Calculated properties

Q: What does HSE06 (partly with r2SCAN force constants) + T-matrix give for a Nb-for-Al substitution in corundum (Al2O3) (charge -1, 3 unpaired electrons) (remark: not checked against measurements; the defect's scattering is probably a little low; a charged defect's resonance can depend on the cell's size; leaves out scattering by the defect's spin or reorientation)?
A: The lowest-lying phonon scattering resonance frequency, phase-shift derived, sharp or broad is 4.9 THz.

Task: estimate the binary-encounter-Bethe (BEB) theory on G0W0 levels//ωB97X-D3(BJ) result for gaseous SH(OiPr) (name: hydrido(isopropoxo)sulfur) (remark: not checked against measurements).
Answer: incident electron energy at maximum ionization cross section 74 eV

Q: What does HISS + one-dimensional multiphonon theory with HSE06 coupling give for a Sr-for-Zr substitution in m-ZrO2 (net spin 0 μB at charge 0 and 1 μB at charge -1, in a metastable form at charge 0) (remark: one charge is never the lowest (negative U); the carrier changes its orbital on the way; the host also self-traps holes; other routes probably dominate; such values missed their lab check badly, and real capture can be far faster)?
A: The σ_p (direct multiphonon, 300 K, q = -1) is 1.9e-17 cm².

Task: estimate the PBEsol on HSE06 geometries result for a S–Zr defect pair (S(O)–Zr(Si)) in α-quartz SiO2 (P3221, no. 154) (charge -1, spin 1/2, about C1 symmetry, nucleus: O with 2 Si at 1.62 Å, 3.3 Å from the atom with the most spin).
Answer: Fermi contact hyperfine coupling a_iso of ¹⁷O -17.6 MHz, anisotropic ¹⁷O hyperfine coupling constant b (A∥ = a + 2b) -0.48 MHz, quadrupolar coupling constant χ of oxygen-17 -5.02 MHz and local spin population from Voronoi analysis 0.017 electrons

Task: estimate the HSE06-D3(BJ)//r2SCAN+rVV10 result for a neutral S atom on Ge's site in clean Ge(111)-2×2 with adatoms (1.66 nm² cell) (remark: r2SCAN+rVV10 missed its lab check; includes a rearrangement of the surface).
Answer: energy of segregation from the sixth to the first (top) atomic layer at a site carrying an adatom, negative when favourable -1.93 eV and segregation energy from the 6th to the 2nd atomic layer, negative if favorable -1.98 eV

Q: What does transition-state theory with Eckart tunneling on ωB97M-V//ωB97X-D3(BJ) give for Sn(CH3)I3 + HI → SnI4 + CH4 (gas-phase protonolysis) (remark: this method missed its lab check on rates)?
A: The decadic logarithm of the reaction rate constant in cm³ per molecule per second at 100 °C in the high-pressure limit is -34.6, the decadic logarithm of the reaction rate constant in cm³ per molecule per second at 200 °C in the high-pressure limit is -30.3, the decadic logarithm of the reaction rate constant in cm³ per molecule per second at 300 °C in the high-pressure limit is -27.5 and the decadic logarithm of the reaction rate constant in cm³ per molecule per second at 400 °C in the high-pressure limit is -25.4.

Q: What does HSE06 give for a Lu–Cu defect pair (Lu(Hf)–Cu(i)) in monoclinic HfO2 (in its lowest form at each charge) (remark: not checked against measurements)?
A: The relaxation volume in charge state 0 is 10.9 Å^3, the slope of the defect formation energy versus biaxial strain in the (001) plane (tensile positive) for charge state 0 is -201 meV/% and the strain coefficient of the formation energy for uniaxial stress along [100], tension positive, charge state q = 0 is -70 meV/%.

Task: estimate the r2SCAN result for an O vacancy with added H and OH near the interface of SiO2 on Si(001) (model 3) (5.6 Å into the amorphous SiO2 from interface 1) (remark: one site in one model; a lower structure may be missing; not checked against measurements).
Answer: binding energy (positive if bound) relative to a free H atom and a free OH radical (charge 0 before and after) 7.63 eV, binding energy (positive if bound) relative to a free H atom and a free OH radical (Fermi level at the VBM of Si) 7.63 eV, binding energy (positive if bound) relative to a free H atom and a free OH radical (Fermi level at mid-gap of Si) 7.63 eV and binding energy (positive if bound) relative to a free H atom and a free OH radical (Fermi level at the CBM of Si) 7.63 eV

Task: estimate the r2SCAN result for N_O near the a-HfO2/a-InGa3Zn2O8 interface (0.6 Å into the amorphous InGa3Zn2O8 from interface 1) (remark: one site in one model; shallow levels aren't counted; includes a wider rearrangement of the stack; a more oxidized form may be more stable).
Answer: equilibrium charge state for E_F = E_VBM of a-InGa3Zn2O8 5 e and stable charge state at the CBM of amorphous InGa3Zn2O8 2 e

Q: What does LAK on r2SCAN geometries give for an O atom (neighbours Ga at 1.86 Å (which has 4 O), Ga at 1.96 Å (4 O), In at 2.06 Å (6 O); 3.01 Å from the defect) at an O vacancy with one H 2.1 Å away (charge -1; as H on metal; the missing O was bonded to 2 In and 1 Ga; the metals nearest to the vacant site are Ga at 1.6 Å, In at 2.0 Å, In at 2.2 Å, In at 3.7 Å and Ga at 3.7 Å) in amorphous In-Ga oxide (In:Ga = 1:1) (remark: such values missed their lab check; a learned potential made the glass; it may ionize in a larger cell; metals trap two of the electrons, and in HSE06 such forms are almost never as stable as charge +1)?
A: The NQCC C_Q for ¹⁷O is 5.40 MHz and the quadrupole asymmetry parameter η is 0.31.

Task: estimate the rev-vdW-DF2 result for Zr in place of one Ru atom 2.3 Å below the Ru(10-11) surface (remark: this method missed its lab check on pure metals).
Answer: E_sub (Zr replacing Ru, solid Zr and Ru as references) -0.65 eV and energy change on moving the impurity to this site from an equivalent site 4.4 Å below the surface -0.22 eV

Q: What does RPBE//rev-vdW-DF2 give for dissociation of adsorbed N$_{2}$H$_{4}$ into 2 adsorbed NH$_{2}$ on Mo(110) at a Cl precoverage of 5.3 nm⁻² (supercell area of 1.12 nm²) (remark: the layer rearranges into a higher form than its reference, and a lower one may exist; any barrier to entering the layer is left out)?
A: The saddle-point energy with respect to the gaseous reactant is -0.20 eV.